Simulation summary

Calculations on Ta2B (I4/mcm) (+4.5% biaxial strain in the (001) plane, other dimensions held) with GGA-PBEsol yield a reflectivity at 589 nm of 49.62 %, a refractive index at 589 nm of 3.802, an optical extinction coefficient at a wavelength of 589 nm of 2.670, a refractive index at 193 nm of 2.619 and an optical extinction coefficient at a wavelength of 193 nm of 2.322.